SH adsorbed on the hydroxylated α-Al₂O₃ (0001) surface (15.3 bridging OH nm⁻²), coverage 0.73 per nm², intact by r2SCAN+rVV10 -> deformation energy of the surface 0.06 eV, deformation energy of the adsorbate 0.00 eV, interaction energy of the deformed adsorbate and surface -0.66 eV, nonlocal dispersion term of the adsorption energy -0.14 eV, zero-point energy change on adsorption 0.06 eV, highest harmonic wavenumber of the adsorbate 2689 cm-1
EtOH adsorbed on bare β-Si3N4(0001), coverage 0.67 per nm², intact by r2SCAN+rVV10 (remark: the surface is metastable, as it has a lower form; at best metastable, as a reacted form is lower in r2SCAN+rVV10) -> deformation energy of the surface 0.08 eV, deformation energy of the adsorbate 0.13 eV, interaction energy of the deformed adsorbate and surface -0.71 eV, nonlocal dispersion term of the adsorption energy -0.22 eV
Hf(NEtMe)4 adsorbed on bare Mo(110), coverage 0.65 per nm², intact by r2SCAN+rVV10 -> deformation energy of the surface 0.37 eV, deformation energy of the adsorbate 1.74 eV, interaction energy of the deformed adsorbate and surface -5.82 eV, nonlocal dispersion term of the adsorption energy -1.58 eV
Pt(MeCp)Me3 adsorbed on hydroxylated monoclinic HfO2(-111), with 2.3 terminal OH, 2.3 bridging OH and 2.3 H2O per nm², coverage 0.76 per nm², intact by r2SCAN+rVV10 -> deformation energy of the surface 0.07 eV, deformation energy of the adsorbate 0.05 eV, interaction energy of the deformed adsorbate and surface -0.94 eV, nonlocal dispersion term of the adsorption energy -0.56 eV
O₂–graphene adsorption complex (freestanding sheet), coverage 0.77 per nm², intact by r2SCAN+rVV10 -> deformation energy of the surface 0.00 eV, deformation energy of the adsorbate 0.00 eV, interaction energy of the deformed adsorbate and surface -0.12 eV, nonlocal dispersion term of the adsorption energy -0.08 eV, zero-point energy change on adsorption 0.01 eV, highest harmonic wavenumber of the adsorbate 1598 cm-1
SiPh(OMe)3 adsorbed on bare α-MoO3(010), coverage 0.77 per nm², intact by r2SCAN+rVV10 -> deformation energy of the surface 0.01 eV, deformation energy of the adsorbate 0.02 eV, interaction energy of the deformed adsorbate and surface -0.59 eV, nonlocal dispersion term of the adsorption energy -0.46 eV
CHF₃ adsorbed on the clean, buckled-dimer Ge(100)-p(2×2) surface, coverage 0.78 per nm², intact by r2SCAN+rVV10 -> deformation energy of the surface 0.00 eV, deformation energy of the adsorbate 0.00 eV, interaction energy of the deformed adsorbate and surface -0.27 eV, nonlocal dispersion term of the adsorption energy -0.15 eV, zero-point energy change on adsorption 0.01 eV, highest harmonic wavenumber of the adsorbate 3114 cm-1
CoCp2 adsorbed on bare C54-TiSi2(001), coverage 0.64 per nm², intact by r2SCAN+rVV10 (remark: partly dissociated, with a bond stretched by over 18%; the thin slab distorts; the surface is metastable, as it has a lower form) -> deformation energy of the surface 1.26 eV, deformation energy of the adsorbate 4.00 eV, interaction energy of the deformed adsorbate and surface -8.07 eV, nonlocal dispersion term of the adsorption energy -0.72 eV
adsorption structure of CH₃F on unterminated cubic TaN(100), distorted, coverage 0.65 per nm², intact by r2SCAN+rVV10 (remark: the thin slab distorts; the surface is metastable, as it has a lower form; at best metastable, as a reacted form is lower in r2SCAN+rVV10) -> deformation energy of the surface 0.03 eV, deformation energy of the adsorbate 0.03 eV, interaction energy of the deformed adsorbate and surface -0.71 eV, nonlocal dispersion term of the adsorption energy -0.20 eV, zero-point energy change on adsorption 0.04 eV, highest harmonic wavenumber of the adsorbate 3172 cm-1
Hf(NMe2)4 adsorbed on bare GaAs(110), coverage 0.74 per nm², intact by r2SCAN+rVV10 -> deformation energy of the surface 0.81 eV, deformation energy of the adsorbate 1.41 eV, interaction energy of the deformed adsorbate and surface -4.25 eV, nonlocal dispersion term of the adsorption energy -0.88 eV
SiMe3(NHSiMe3) adsorbed on amorphous SiO2 with 4.1 OH per nm², coverage 0.69 per nm², intact by r2SCAN+rVV10 (remark: one small patch, and a learned potential made the glass; the surface is metastable, as it has a lower form) -> deformation energy of the surface 0.16 eV, deformation energy of the adsorbate 0.12 eV, interaction energy of the deformed adsorbate and surface -1.27 eV, nonlocal dispersion term of the adsorption energy -0.44 eV
Si(OEt)4 adsorbed on bare Ru(0001), coverage 0.99 per nm², intact by r2SCAN+rVV10 -> deformation energy of the surface 0.10 eV, deformation energy of the adsorbate 0.34 eV, interaction energy of the deformed adsorbate and surface -2.47 eV, nonlocal dispersion term of the adsorption energy -1.10 eV
AlMeCl2 adsorbed on bare anatase TiO2(101), coverage 0.86 per nm², intact by r2SCAN+rVV10 -> deformation energy of the surface 0.94 eV, deformation energy of the adsorbate 0.92 eV, interaction energy of the deformed adsorbate and surface -4.45 eV, nonlocal dispersion term of the adsorption energy -0.40 eV
C₂H₆ adsorbed on Si(111)-(1×1)-H with monolayer H termination of the top Si atoms, coverage 0.87 per nm², intact by r2SCAN+rVV10 -> deformation energy of the surface 0.00 eV, deformation energy of the adsorbate 0.00 eV, interaction energy of the deformed adsorbate and surface -0.14 eV, nonlocal dispersion term of the adsorption energy -0.12 eV
TiCl4 adsorbed on GaN(10-10), with one NH2 on each top Ga and one H on each top N, coverage 1.01 per nm², intact by r2SCAN+rVV10 -> deformation energy of the surface 1.10 eV, deformation energy of the adsorbate 1.31 eV, interaction energy of the deformed adsorbate and surface -4.31 eV, nonlocal dispersion term of the adsorption energy -0.50 eV, zero-point energy change on adsorption 0.02 eV, highest harmonic wavenumber of the adsorbate 409 cm-1
OH adsorbed on bare Pd(111), coverage 0.95 per nm², intact by r2SCAN+rVV10 -> deformation energy of the surface 0.16 eV, deformation energy of the adsorbate 0.01 eV, interaction energy of the deformed adsorbate and surface -2.81 eV, nonlocal dispersion term of the adsorption energy -0.16 eV, zero-point energy change on adsorption 0.11 eV, highest harmonic wavenumber of the adsorbate 3786 cm-1
HfCp(NMe2)3 adsorbed on Si0.5Ge0.5(100)-(2×1), with one Cl on each dimer atom, coverage 0.82 per nm², intact by r2SCAN+rVV10 (remark: the gap nearly closes, so it's sensitive to the cell and method; one random arrangement of the alloy) -> deformation energy of the surface 0.01 eV, deformation energy of the adsorbate 0.03 eV, interaction energy of the deformed adsorbate and surface -0.64 eV, nonlocal dispersion term of the adsorption energy -0.48 eV
HNMe2 adsorbed on Ir(111), with a quarter layer of O in fcc hollows (2×2), coverage 0.98 per nm², intact by r2SCAN+rVV10 -> deformation energy of the surface 0.18 eV, deformation energy of the adsorbate 0.08 eV, interaction energy of the deformed adsorbate and surface -2.10 eV, nonlocal dispersion term of the adsorption energy -0.45 eV
HCl adsorbate on 4H-SiC(0001) with a complete Si–H termination layer, coverage 1.02 per nm², intact by r2SCAN+rVV10 -> deformation energy of the surface 0.00 eV, deformation energy of the adsorbate 0.00 eV, interaction energy of the deformed adsorbate and surface -0.11 eV, nonlocal dispersion term of the adsorption energy -0.08 eV, zero-point energy change on adsorption 0.02 eV, highest harmonic wavenumber of the adsorbate 2875 cm-1
OH/wurtzite ZnO(101̄0) adsorption system, fluorinated surface with 11.9 fluorine atoms/nm², coverage 0.75 per nm², intact by r2SCAN+rVV10 (remark: the gap nearly closes, so it's sensitive to the cell and method; the surface is metastable, as it has a lower form; a bond of the surface opens) -> deformation energy of the surface 2.79 eV, deformation energy of the adsorbate 0.01 eV, interaction energy of the deformed adsorbate and surface -4.44 eV, nonlocal dispersion term of the adsorption energy -0.21 eV, zero-point energy change on adsorption 0.16 eV, highest harmonic wavenumber of the adsorbate 3716 cm-1
Cu(110) with adsorbed SiH₄ and no other surface species or termination layer, coverage 0.93 per nm², intact by r2SCAN+rVV10 (remark: at best metastable, as a reacted form is lower in r2SCAN+rVV10) -> deformation energy of the surface 0.05 eV, deformation energy of the adsorbate 1.46 eV, interaction energy of the deformed adsorbate and surface -2.51 eV, nonlocal dispersion term of the adsorption energy -0.24 eV, zero-point energy change on adsorption 0.00 eV, highest harmonic wavenumber of the adsorbate 2211 cm-1
adsorbed pyridine on the bare Rh(111) surface, coverage 1.01 per nm², intact by r2SCAN+rVV10 -> deformation energy of the surface 0.32 eV, deformation energy of the adsorbate 1.07 eV, interaction energy of the deformed adsorbate and surface -4.10 eV, nonlocal dispersion term of the adsorption energy -0.69 eV
SiH(NMe2)3 adsorbed on a free monolayer of MoS2, with one top S in 16 missing, coverage 0.72 per nm², intact by r2SCAN+rVV10 (remark: the gap nearly closes, so it's sensitive to the cell and method) -> deformation energy of the surface 0.00 eV, deformation energy of the adsorbate 0.01 eV, interaction energy of the deformed adsorbate and surface -0.67 eV, nonlocal dispersion term of the adsorption energy -0.52 eV
GaCl₃ adsorbate on a bare β-Ga₂O₃(010) slab, coverage 0.73 per nm², intact by r2SCAN+rVV10 (remark: the surface is metastable, as it has a lower form; at best metastable, as a reacted form is lower in r2SCAN+rVV10) -> deformation energy of the surface 0.78 eV, deformation energy of the adsorbate 0.71 eV, interaction energy of the deformed adsorbate and surface -4.40 eV, nonlocal dispersion term of the adsorption energy -0.46 eV, zero-point energy change on adsorption 0.04 eV, highest harmonic wavenumber of the adsorbate 392 cm-1